{"compound": "IrRhSr₆", "space_group": "C2/m", "method": "r2SCAN+rVV10", "unscreened plasma energy of free electrons [eV]": 2.56, "least unscreened plasma energy over polarisations [eV]": 2.45, "lowest plasmon [eV]": 5.79, "plasmonic quality −ε1/ε2 at 633 nm": 0.33, "sunlight absorbed by an opaque piece [%]": 48, "daylight through a 10 nm film [%]": 45}
{"compound": "V₁₆SiC₄", "space_group": "C2/m", "method": "DFT (r2SCAN)", "reflectance (450 nm) [%]": 56, "reflectance (550 nm) [%]": 56, "reflectance (633 nm) [%]": 58, "reflectance (650 nm) [%]": 58}
{"compound": "Sn₂Pt₃Ni₃", "space_group": "Pmmm", "method": "DFT (r2SCAN)", "states at the Fermi level [per eV per atom]": 0.33}
{"compound": "CaTi4(AsO4)6", "space_group": "R-3", "method": "DFT (r2SCAN)", "mean electron effective mass [electron masses]": 9.90}
{"compound": "Sn₄PtPd₃Ca₂", "space_group": "P-4m2", "method": "DFT (r2SCAN)", "interband ε2 (3 eV)": 4.7, "interband ε2 (5 eV)": 6.9}
{"compound": "Mn₃NiMgO₈", "space_group": "R-3m", "method": "r2SCAN+U", "elastic constant (C11) [GPa]": 315, "elastic constant (C12) [GPa]": 74.3, "elastic constant (C13) [GPa]": 52.5, "elastic constant (C33) [GPa]": 149, "elastic constant (C44) [GPa]": 45.2, "elastic constant (C14) [GPa]": 1.9}
{"compound": "Ca3AgAl3Si2", "space_group": "P-62m", "method": "DFT (r2SCAN)", "colour CIELAB (L*)": 81, "colour CIELAB (a*)": -2, "colour CIELAB (b*)": 4, "colour CIELAB (C*)": 4}
{"compound": "RhMg₂CaBa", "space_group": "P4/mmm", "method": "DFT (r2SCAN)", "log moment slope with log volume": -0.42, "hydrostatic bulk modulus [GPa]": 36.3}